{"compound": "Pb2CGe", "space_group": "P-4m2", "method": "PBE", "bulk modulus [GPa]": 48}
{"compound": "Hg2ZnTe3", "space_group": "C2", "method": "PET-OMat-S+D3(BJ) (machine-learned potential)", "bulk modulus [GPa]": 34}
{"compound": "GeZrO3", "space_group": "Pm-3m", "method": "MACE-MPA-0 (machine-learned potential)", "bulk modulus [GPa]": 156}
{"compound": "InNSbTl", "space_group": "P3m1, No. 156", "method": "PET-OMat-S (machine-learned potential)", "bulk modulus [GPa]": 40}